{"formula": "CsInO₂", "sg": "I-42d, #122", "xc": "r2SCAN", "2p orbital population per O atom (occupied states)": 5.1, "band center ε_2p − E_VBM of occupied O states [eV]": -1.11}
{"formula": "LaIr₂As₂", "sg": "P4/nmm, #129", "xc": "r2SCAN", "5d orbital population per La atom (occupied states)": 2.3, "occupied La 5d band centre relative to E_F [eV]": -3.00, "4f orbital population per La atom (occupied states)": 0.2, "occupied La 4f band centre relative to E_F [eV]": -1.99, "5d orbital population per Ir atom (occupied states)": 7.9, "occupied Ir 5d band centre relative to E_F [eV]": -3.27}
{"formula": "Ra₃Fe₂AmO₉", "sg": "P-3m1, #164", "xc": "r2SCAN+U", "2p orbital population per O atom (occupied states)": 5.0, "band center ε_2p − E_VBM of occupied O states [eV]": -1.96}
{"formula": "CeCl₃F", "sg": "C2/m, #12", "xc": "r2SCAN+rVV10", "5d orbital population per Ce atom (occupied states)": 1.4, "band center ε_5d − E_VBM of occupied Ce states [eV]": -2.84, "4f orbital population per Ce atom (occupied states)": 0.9, "band center ε_4f − E_VBM of occupied Ce states [eV]": -1.36, "3p orbital population per Cl atom (occupied states)": 5.2, "band center ε_3p − E_VBM of occupied Cl states [eV]": -1.56}
{"formula": "orthorhombic silver sulphate", "xc": "r2SCAN", "4d orbital population per Ag atom (occupied states)": 9.9, "band center ε_4d − E_VBM of occupied Ag states [eV]": -1.75, "3p orbital population per S atom (occupied states)": 1.2, "band center ε_3p − E_VBM of occupied S states [eV]": -7.50, "2p orbital population per O atom (occupied states)": 4.9, "band center ε_2p − E_VBM of occupied O states [eV]": -4.37}
{"formula": "SmRh₃", "sg": "P6₃/mmc, #194", "xc": "r2SCAN", "5d orbital population per Sm atom (occupied states)": 2.1, "occupied Sm 5d band centre relative to E_F [eV]": -2.49, "4d orbital population per Rh atom (occupied states)": 8.2, "occupied Rh 4d band centre relative to E_F [eV]": -2.54}
{"formula": "Fe₃Rh₄", "sg": "I4/mmm, #139", "xc": "r2SCAN", "3d orbital population per Fe atom (occupied states)": 6.5, "occupied Fe 3d band centre relative to E_F [eV]": -3.35, "4d orbital population per Rh atom (occupied states)": 8.3, "occupied Rh 4d band centre relative to E_F [eV]": -2.81}
{"formula": "Zr₃Ir₄Ge₂Si₂", "sg": "Immm, #71", "xc": "r2SCAN", "4d orbital population per Zr atom (occupied states)": 3.1, "occupied Zr 4d band centre relative to E_F [eV]": -2.79, "5d orbital population per Ir atom (occupied states)": 8.1, "occupied Ir 5d band centre relative to E_F [eV]": -3.48, "4s orbital population per Ge atom (occupied states)": 1.3, "occupied Ge 4s band centre relative to E_F [eV]": -9.70}
{"formula": "calcium hydride fluoride", "sg": "F-43m, #216", "xc": "r2SCAN", "1s orbital population per H atom (occupied states)": 1.7, "band center ε_1s − E_VBM of occupied H states [eV]": -0.37, "2p orbital population per F atom (occupied states)": 5.8, "band center ε_2p − E_VBM of occupied F states [eV]": -4.03}
{"formula": "Fe₅Zn₂Ga", "sg": "I4/mmm, #139", "xc": "r2SCAN", "4p orbital population per Ga atom (occupied states)": 2.8, "occupied Ga 4p band centre relative to E_F [eV]": -3.97}
{"formula": "SrPtSnGe₂", "sg": "I4mm, #107", "xc": "r2SCAN", "5d orbital population per Pt atom (occupied states)": 9.0, "occupied Pt 5d band centre relative to E_F [eV]": -3.90, "5s orbital population per Sn atom (occupied states)": 1.5, "occupied Sn 5s band centre relative to E_F [eV]": -7.56, "5p orbital population per Sn atom (occupied states)": 2.9, "occupied Sn 5p band centre relative to E_F [eV]": -3.27}
{"formula": "KTb(C₂O₄)(SO₄)·H₂O", "sg": "P2₁/c, #14", "xc": "r2SCAN+rVV10", "3p orbital population per K atom (occupied states)": 6.0, "band center ε_3p − E_VBM of occupied K states [eV]": -11.15, "5d orbital population per Tb atom (occupied states)": 1.2, "band center ε_5d − E_VBM of occupied Tb states [eV]": -4.19, "1s orbital population per H atom (occupied states)": 0.4, "band center ε_1s − E_VBM of occupied H states [eV]": -7.15}
{"formula": "Cs₂AgVSe₄", "sg": "Fddd, #70", "xc": "r2SCAN+rVV10", "5p orbital population per Cs atom (occupied states)": 6.0, "band center ε_5p − E_VBM of occupied Cs states [eV]": -8.07, "4d orbital population per Ag atom (occupied states)": 9.7, "band center ε_4d − E_VBM of occupied Ag states [eV]": -3.77, "3d orbital population per V atom (occupied states)": 3.8, "band center ε_3d − E_VBM of occupied V states [eV]": -2.22}
{"formula": "C₈H₂₂Br₂Si₃", "sg": "C2/c, #15", "xc": "r2SCAN+rVV10", "3p orbital population per Si atom (occupied states)": 2.2, "2p orbital population per C atom (occupied states)": 3.6, "band center ε_2p − E_VBM of occupied C states [eV]": -3.94, "1s orbital population per H atom (occupied states)": 0.7, "band center ε_1s − E_VBM of occupied H states [eV]": -5.63, "4p orbital population per Br atom (occupied states)": 5.2}
{"formula": "Cs₂Ag₂PbBr₆", "sg": "C2/m, #12", "xc": "r2SCAN+rVV10", "6p orbital population per Pb atom (occupied states)": 1.4, "4p orbital population per Br atom (occupied states)": 5.6, "band center ε_4p − E_VBM of occupied Br states [eV]": -2.03}
{"formula": "Sc₄SiTeSe₂", "sg": "P2/m, #10", "xc": "r2SCAN", "5p orbital population per Te atom (occupied states)": 4.6, "occupied Te 5p band centre relative to E_F [eV]": -4.30, "4p orbital population per Se atom (occupied states)": 4.8, "occupied Se 4p band centre relative to E_F [eV]": -4.77}
{"formula": "Cr₃FeNi₁₂", "sg": "P4/mmm, #123", "xc": "r2SCAN", "3d orbital population per Cr atom (occupied states)": 5.1, "occupied Cr 3d band centre relative to E_F [eV]": -2.24, "3d orbital population per Fe atom (occupied states)": 6.6, "occupied Fe 3d band centre relative to E_F [eV]": -3.74, "3d orbital population per Ni atom (occupied states)": 8.8, "occupied Ni 3d band centre relative to E_F [eV]": -2.23}
{"formula": "iron oxyfluoride", "sg": "P2₁, #4", "xc": "r2SCAN+U", "3d orbital population per Fe atom (occupied states)": 5.6, "band center ε_3d − E_VBM of occupied Fe states [eV]": -5.60, "2p orbital population per O atom (occupied states)": 5.2, "band center ε_2p − E_VBM of occupied O states [eV]": -2.43, "2p orbital population per F atom (occupied states)": 5.7, "band center ε_2p − E_VBM of occupied F states [eV]": -4.34}
{"formula": "La₂Ni₄AlSn₃", "sg": "P-4m2, #115", "xc": "r2SCAN", "5d orbital population per La atom (occupied states)": 2.2, "occupied La 5d band centre relative to E_F [eV]": -2.33, "4f orbital population per La atom (occupied states)": 0.2, "occupied La 4f band centre relative to E_F [eV]": -1.60, "3d orbital population per Ni atom (occupied states)": 8.9, "occupied Ni 3d band centre relative to E_F [eV]": -1.70}
{"formula": "Zn₃Ga₇", "sg": "C2/m, #12", "xc": "r2SCAN", "3d orbital population per Zn atom (occupied states)": 10, "occupied Zn 3d band centre relative to E_F [eV]": -7.80, "4s orbital population per Ga atom (occupied states)": 1.3, "occupied Ga 4s band centre relative to E_F [eV]": -5.63, "4p orbital population per Ga atom (occupied states)": 2.2, "occupied Ga 4p band centre relative to E_F [eV]": -4.48}
{"formula": "Ta₄GaSiC₂", "sg": "P-6m2, #187", "xc": "r2SCAN", "5d orbital population per Ta atom (occupied states)": 4.0, "occupied Ta 5d band centre relative to E_F [eV]": -3.69, "4s orbital population per Ga atom (occupied states)": 1.1, "occupied Ga 4s band centre relative to E_F [eV]": -6.83, "4p orbital population per Ga atom (occupied states)": 2.2, "occupied Ga 4p band centre relative to E_F [eV]": -3.36}
{"formula": "Sr₂Ca₂In₂N", "sg": "I4₁/amd, #141", "xc": "r2SCAN", "5s orbital population per In atom (occupied states)": 1.5, "occupied In 5s band centre relative to E_F [eV]": -5.13, "5p orbital population per In atom (occupied states)": 3.0, "occupied In 5p band centre relative to E_F [eV]": -1.12, "2p orbital population per N atom (occupied states)": 4.9, "occupied N 2p band centre relative to E_F [eV]": -2.12}
{"formula": "PbP₆N₁₂H₄", "sg": "Fmm2, #42", "xc": "r2SCAN", "6s orbital population per Pb atom (occupied states)": 2.0, "band center ε_6s − E_VBM of occupied Pb states [eV]": -5.66, "6p orbital population per Pb atom (occupied states)": 0.9, "band center ε_6p − E_VBM of occupied Pb states [eV]": -3.33, "3p orbital population per P atom (occupied states)": 1.5, "band center ε_3p − E_VBM of occupied P states [eV]": -7.29}
{"formula": "C₅H₄O₂N₄", "sg": "P-1, #2", "xc": "r2SCAN+rVV10", "2p orbital population per N atom (occupied states)": 3.4, "band center ε_2p − E_VBM of occupied N states [eV]": -5.65}
{"formula": "V₂Mn₃Ga₃", "sg": "Immm, #71", "xc": "r2SCAN", "4p orbital population per Ga atom (occupied states)": 2.6, "occupied Ga 4p band centre relative to E_F [eV]": -3.64}
{"formula": "LaTaN₃", "sg": "C2/m, #12", "xc": "r2SCAN", "5d orbital population per La atom (occupied states)": 1.5, "occupied La 5d band centre relative to E_F [eV]": -4.10, "4f orbital population per La atom (occupied states)": 0.3, "occupied La 4f band centre relative to E_F [eV]": -2.85, "5d orbital population per Ta atom (occupied states)": 2.9, "occupied Ta 5d band centre relative to E_F [eV]": -4.66}
{"formula": "Mo₂FeNi₆", "sg": "C2/m, #12", "xc": "r2SCAN", "4d orbital population per Mo atom (occupied states)": 5.4, "occupied Mo 4d band centre relative to E_F [eV]": -3.29, "3d orbital population per Fe atom (occupied states)": 6.7, "occupied Fe 3d band centre relative to E_F [eV]": -2.92, "3d orbital population per Ni atom (occupied states)": 8.8, "occupied Ni 3d band centre relative to E_F [eV]": -2.19}
{"formula": "C₅H₁₃NO", "sg": "P2₁2₁2₁, #19", "xc": "r2SCAN+rVV10", "2p orbital population per N atom (occupied states)": 4.1, "band center ε_2p − E_VBM of occupied N states [eV]": -3.80}
{"formula": "NiNF", "sg": "P-3m1, #164", "xc": "r2SCAN+rVV10", "3d orbital population per Ni atom (occupied states)": 8.3, "band center ε_3d − E_VBM of occupied Ni states [eV]": -1.56, "2p orbital population per N atom (occupied states)": 3.6, "band center ε_2p − E_VBM of occupied N states [eV]": -5.58, "2p orbital population per F atom (occupied states)": 5.7, "band center ε_2p − E_VBM of occupied F states [eV]": -4.56}
{"formula": "Tl₃PaS₄", "sg": "Cmmm, #65", "xc": "r2SCAN+rVV10", "6s orbital population per Tl atom (occupied states)": 1.9, "band center ε_6s − E_VBM of occupied Tl states [eV]": -4.65, "6p orbital population per Tl atom (occupied states)": 0.9, "6d orbital population per Pa atom (occupied states)": 2.7, "5f orbital population per Pa atom (occupied states)": 1.6, "band center ε_5f − E_VBM of occupied Pa states [eV]": -1.91}
{"formula": "RhPtAu2", "sg": "P4mm", "xc": "r2SCAN", "4d orbital population per Rh atom (occupied states)": 8.2, "occupied Rh 4d band centre relative to E_F [eV]": -2.53, "5d orbital population per Pt atom (occupied states)": 9.0, "occupied Pt 5d band centre relative to E_F [eV]": -3.26, "5d orbital population per Au atom (occupied states)": 9.7, "occupied Au 5d band centre relative to E_F [eV]": -4.25}
{"formula": "C10H4AgN2S8", "sg": "Pnnm", "xc": "r2SCAN+rVV10", "4d orbital population per Ag atom (occupied states)": 9.7, "occupied Ag 4d band centre relative to E_F [eV]": -3.52, "2p orbital population per C atom (occupied states)": 2.6, "occupied C 2p band centre relative to E_F [eV]": -6.06, "2p orbital population per N atom (occupied states)": 3.6, "occupied N 2p band centre relative to E_F [eV]": -3.72}